Simulation summary

cluster of 4 indium atoms on the otherwise adsorbate-free (110) face of rutile TiO2, no reaction with the surface
functional: r2SCAN+rVV10
remark: this method missed its lab check; a larger cell may hold a lower, longer shape; depends on the slab's thickness
heaped or upright minus flat-lying energy difference: 0.50 eV

Nb4 cluster adsorbed on clean GaN(10-10), no reaction with the surface
functional: DFT (PBEsol)
remark: the same calculation in r2SCAN+rVV10 missed its lab check; the flat form isn't level
heaped or upright minus flat-lying energy difference: 1.36 eV

a 3-atom Fe cluster on Si(111), with one CH3 on each top Si atom, unreacted with the surface
functional: r2SCAN+rVV10
remark: this method missed its lab check; an atom lies within the surface; may include a change of the surface itself; the lowest form lies wholly beneath the top layer; the two forms lie at unlike depths, so it's no preference of shape; its magnetic state differs between methods; the flat form isn't level
heaped or upright minus flat-lying energy difference: 2.21 eV

Rh5 cluster adsorbed on clean IrO2(110), no reaction with the surface
functional: RPBE
remark: the same calculation in r2SCAN+rVV10 missed its lab check; the thin slab distorts
heaped or upright minus flat-lying energy difference: -0.98 eV

a 6-atom Mg cluster on Ag(111), unreacted with the surface
functional: DFT (PBEsol)
remark: the same calculation in r2SCAN+rVV10 missed its lab check
heaped or upright minus flat-lying energy difference: 0.24 eV

Sb5 cluster adsorbed on monolayer MoSe2, no reaction with the surface
functional: DFT (PBEsol)
remark: the same calculation in r2SCAN+rVV10 missed its lab check
heaped or upright minus flat-lying energy difference: -1.03 eV

Nb 2-atom cluster supported on TiN(111) with a complete NH layer occupying the next layer of N sites, no reaction with the surface
functional: RPBE
remark: the same calculation in r2SCAN+rVV10 missed its lab check; rests on an intact structure that is metastable against reacting with the surface; an idealized termination
heaped or upright minus flat-lying energy difference: 2.25 eV

a 2-atom Mo cluster on bare monoclinic WO3(001), unreacted with the surface
functional: DFT (PBEsol)
remark: the same calculation in r2SCAN+rVV10 missed its lab check; may include a change of the surface itself; an atom lies within the surface
heaped or upright minus flat-lying energy difference: 0.72 eV

Ru_4 on hydroxylated m-HfO2(-111) (2.3 terminal and 2.3 bridging OH groups per nm²), no reaction with the surface
functional: r2SCAN+rVV10
remark: this method missed its lab check; rests on an intact structure that is metastable against reacting with the surface
heaped or upright minus flat-lying energy difference: 0.07 eV

Mn4 on θ-TaN(0001) terminated by a full NH layer in place of the next N, no reaction with the surface
functional: RPBE
remark: the same calculation in r2SCAN+rVV10 missed its lab check; rests on an intact structure that is metastable against reacting with the surface; an idealized termination
heaped or upright minus flat-lying energy difference: -0.72 eV

In_6/SiO2(101) (α-cristobalite, 2.4 OSiMe3 nm⁻², 2.4 OH nm⁻²), no reaction with the surface
functional: DFT (PBEsol)
remark: the same calculation in r2SCAN+rVV10 missed its lab check; may include a change of the surface itself
heaped or upright minus flat-lying energy difference: -0.43 eV

Re cluster with 4 atoms on Mo(110), no reaction with the surface
functional: r2SCAN+rVV10
remark: this method missed its lab check
heaped or upright minus flat-lying energy difference: 2.25 eV